First-principles data

## Bi5Se8 [F-43m]
r2SCAN meta-GGA results
enthalpy of formation: -0.32 eV atom⁻¹

## WMoSiGe3 [Amm2], neutral W-on-Mo antisite, 36-atom cell
DFT (PBEsol) results
electronic DOS in a window of about ±0.4 eV centered on the Fermi energy: 0.227 states/eV per atom

## Cl2 Cu3 H6 Mg1 O6 [P-3m1]
HSEsol results
calculated largest eigenvalue gap in the neighborhood of the Fermi level: 3.643 eV
calculated HOMO-LUMO energy gap ΔEHL: 3.643 eV
maximum local spin moment: 0.760 μB

## SnS2 (stannic sulfide) [C2/m]
DFT-LDA results
calculated largest eigenvalue gap in the neighborhood of the Fermi level: 1.799 eV
calculated HOMO-LUMO energy gap ΔEHL: 1.799 eV
experiment: SnS2 (phase not stated): band gap = 2.18 eV (bulk)

## Hg1 Se1 Sn1 [P3m1]
HSE06 hybrid DFT results
unit-cell parameter a: 4.257 Å
unit cell dimension c: 5.714 Å
density: 7.376 g/cm3
mean nearest-neighbour (NN) spacing: 2.944 Å
shortest interatomic distance: 2.812 Å

## Co1 Cu1 Pt2, slab model of the (110) surface, thickness of about 8 Å, with substitution of the outermost Co by Rh
DFT (PBEsol) results
mean nearest-neighbour (NN) spacing: 2.583 Å
height difference Δz between the highest and lowest atoms: 5.751 Å
distance from a substituted site to the nearest host atom in the film: 2.612 Å

## Fe1 Ga1 Pt3 [C2/c]
TM results
net spin moment: 0.74 μB per atom

## Li4BaBi2 [R-3m], (10-10) surface, 7.0 Å film
r2SCAN meta-GGA results
remark: doubtful: the cells may differ in a second way, such as a distortion that only some of them made, so their differences needn't come from the stated change
surface energy σ: 0.71 J/m2

## FePt2Au [P4/mmm]
PET-OMat-S (machine-learned potential) results
enthalpy of formation: -0.15 eV atom⁻¹

## AgAlO2 (silver aluminium oxide) [I-42d], (110) slab, 10.5 Å slab
BLYP results
remark: doubtful: it includes the strain energy of another functional's geometry
surface energy σ: 1.09 J/m2

## Al4 In2 P3 Sb3 [P3m1]
DFT (PBEsol) results
unit-cell parameter a: 4.197 Å
unit cell dimension c: 20.65 Å

## tavorite-type VPO4F
r2SCAN meta-GGA results
maximum local spin moment: 0.874 μB

## Nb1 Pd8 [I4/mmm]
DFT (PBEsol) results
enthalpy of formation: -0.31 eV atom⁻¹

## NbSe (niobium monoselenide) [P-6m2]
rVV10 results
average volume per atom: 18.8 A^3/atom

## Ge2 Mo1 Si4 Ta2 [C2], (001) slab, 13.2 Å slab
HISS+SOC results
calculated band gap: 0.00 eV

## Al3 La2 Mg1 Pt2 [Cm]
DFT (PBEsol) results
minimum optical phonon frequency ω_min at the Γ point (imaginary modes negative): 70.15 cm^-1